CaIn2Sb (I-4m2) was studied in r2SCAN+rVV10, where its bare plasma frequency ωpl equals 4.59 eV, its RMS Fermi velocity equals 7.47 ×10⁵ m/s, its interconnect figure of merit ρλ equals 18.3 ×10⁻¹⁶ Ω m², its plasma frequency along the direction where it is lowest equals 4.30 eV, its maximum plasma energy ħω_p equals 5.10 eV and its ρ0λ along the best axis equals 15.4 ×10⁻¹⁶ Ω m².
Within DFT-r2SCAN, the palladium platinum silicide Pd2PtSi (Fmmm) is found to have a bare plasma frequency ωpl of 2.87 eV, an RMS Fermi velocity of 4.83 ×10⁵ m/s, an interconnect figure of merit ρλ of 30.3 ×10⁻¹⁶ Ω m², a plasma frequency along the direction where it is lowest of 2.66 eV, a maximum plasma energy ħω_p of 3.09 eV and a ρ0λ along the best axis of 25.4 ×10⁻¹⁶ Ω m².
Within DFT-r2SCAN, La4NiZn3 (P4/mmm) is found to have a bare plasma frequency ωpl of 3.76 eV, an RMS Fermi velocity of 3.95 ×10⁵ m/s, an interconnect figure of merit ρλ of 15.2 ×10⁻¹⁶ Ω m², a plasma frequency along the direction where it is lowest of 3.00 eV, a maximum plasma energy ħω_p of 4.09 eV and a ρ0λ along the best axis of 12.9 ×10⁻¹⁶ Ω m².
Within DFT-r2SCAN, the La-Pd-In compound La4Pd2In5 (P2/m) is found to have a bare plasma frequency ωpl of 3.17 eV, an RMS Fermi velocity of 4.04 ×10⁵ m/s, an interconnect figure of merit ρλ of 21.3 ×10⁻¹⁶ Ω m², a plasma frequency along the direction where it is lowest of 2.61 eV, a maximum plasma energy ħω_p of 3.90 eV and a ρ0λ along the best axis of 15.7 ×10⁻¹⁶ Ω m².
the Ti-Mo-Cu compound Ti2MoCu (P4/mmm) was studied in DFT-r2SCAN, where its bare plasma frequency ωpl equals 4.74 eV, its RMS Fermi velocity equals 3.76 ×10⁵ m/s, its interconnect figure of merit ρλ equals 8.60 ×10⁻¹⁶ Ω m², its plasma frequency along the direction where it is lowest equals 4.59 eV, its maximum plasma energy ħω_p equals 4.81 eV and its ρ0λ along the best axis equals 8.18 ×10⁻¹⁶ Ω m².
Within DFT-r2SCAN, the yttrium cobalt indium germanide Y7Co4InGe12 (P4/m) is found to have a bare plasma frequency ωpl of 2.40 eV, an RMS Fermi velocity of 3.13 ×10⁵ m/s, an interconnect figure of merit ρλ of 28.4 ×10⁻¹⁶ Ω m², a plasma frequency along the direction where it is lowest of 1.60 eV, a maximum plasma energy ħω_p of 3.49 eV and a ρ0λ along the best axis of 14.2 ×10⁻¹⁶ Ω m².
Within DFT-r2SCAN, the Co-Ir-Ga compound CoIr2Ga3 (P4/mmm) is found to have a bare plasma frequency ωpl of 4.39 eV, an RMS Fermi velocity of 6.48 ×10⁵ m/s, an interconnect figure of merit ρλ of 17.8 ×10⁻¹⁶ Ω m², a plasma frequency along the direction where it is lowest of 2.76 eV, a maximum plasma energy ħω_p of 5.01 eV and a ρ0λ along the best axis of 13.6 ×10⁻¹⁶ Ω m².
the La-Au-Zn compound La3Au2Zn (P4/mmm) was studied in DFT-r2SCAN, where its bare plasma frequency ωpl equals 4.34 eV, its RMS Fermi velocity equals 5.03 ×10⁵ m/s, its interconnect figure of merit ρλ equals 15.0 ×10⁻¹⁶ Ω m², its plasma frequency along the direction where it is lowest equals 3.70 eV, its maximum plasma energy ħω_p equals 4.63 eV and its ρ0λ along the best axis equals 13.6 ×10⁻¹⁶ Ω m².